Simulation summary

Compound  Space group  Theory  Field gradient Vzz (Ta) [×10²¹ V/m²]  Field gradient's asymmetry (Ta)  Quadrupole coupling size (Ta) [MHz]  Highest NQR line (Ta) [MHz]  Field gradient Vzz (Te) [×10²¹ V/m²]  Field gradient's asymmetry (Te)
TaNi<sub>2</sub>TeSe<sub>2</sub>  P2<sub>1</sub>/m  r2SCAN+rVV10  -14.6  0.32  1117  237  -23.6  0.17